Computed values

a free-standing rutile (P42/mnm) TiO2(001) slab with 12 cation layers (bare) was studied in one-shot HSE06 on r2SCAN+rVV10 orbitals and geometries (remark: not checked against measurements; these methods wrongly put other TiO2 phases below rutile), where its energy relative to the bulk rutile (P42/mnm) phase equals 291.4 meV per cation.